First-principles data

## CaNiPaS4 [P21/m]
r2SCAN results
spectral position of the reflectivity minimum: 420 nm
dip reflectance: 23 %

## Zr3Ru [P4/mmm]
r2SCAN results
volume per atom: 20.1 Å³ per atom